First-principles data

| Compound | Case | Functional | Remark | Hf 4f7/2 core ionization energy (relative to the vacuum level of the surface with no adsorbate, calibrated using one experimental peak) [eV] |
|---|---|---|---|---|
| hydroxylated monoclinic HfO2(-111), with 2.3 terminal OH and 2.3 bridging OH per nm² | surface Hf atom (bonded to 6 O, and to N of the adsorbate; 1.8 Å below the adsorbate-free surface's top heavy atom; one of 2 alike) beside reacted Sn(NMe2)4 (turned into C8H25N4Sn (with H from the slab, on Hf and O)), coverage 0.76 per nm² | r2SCAN ΔSCF on r2SCAN+rVV10 geometries | its lab check passed, but had no case like this; its calibration, in a metal, may not carry over; other products may be lower; less sure for a transition metal in a compound | 21.47 |
| amorphous SiO2 with 4.1 OH groups/nm² | Hf atom (in C12H33HfN4; bonded to 4 N, and to 2 O of the surface) of reacted Hf(NEtMe)4 (turned into C12H33HfN4 (with H from the slab, on O)), θ = 0.69 nm⁻² | PBEsol ΔSCF on r2SCAN+rVV10 geometries | its lab check passed, but had no case like this; one small patch, and a learned potential made the glass; the surface is metastable, as it has a lower form; its calibration, in a metal, may not carry over; other products may be lower; less sure for a transition metal in a compound | 19.92 |